Computed values

formula, method, remark, result
Pnma Ir3Si4(100) on Pm-3m ScRh3(100), r2SCAN+rVV10, -, ideal work of separation 5.40 J/m^2; shortest interfacial contact distance 2.22 Å; contact potential difference -0.28 eV
Ta2O5 (100) (B-type pentoxide type) with a Sr (111) overlayer, r2SCAN+rVV10, this method failed its lab check, "ideal work of separation 1.61 J/m^2; min(W_sep, 2γ_metal) 0.86 J/m^2; contact angle 0 degrees"
1L WS2/amorphous Zr0.9Si0.1O1.71N0.19 interface, dielectric-dependent PBE0, a learned potential made the glass; this method failed its lab check, calculated dielectric film band gap (Eg) 5.148 eV
"LaInO3/Sr0.5Pb0.5HfO3 interface, (001) orientation, at the in-plane lattice constant of Sr0.5Pb0.5HfO3", a dielectric-dependent hybrid with spin–orbit coupling, this method failed a lab check: barrier for electrons, Ec(second layer) - Ec(first layer) -0.009 eV